Computed values

Within r2SCAN, the (010) Cu3AgPt2 surface (Amm2) (5.5 Å slab) is found to have a work function of 4.85 eV.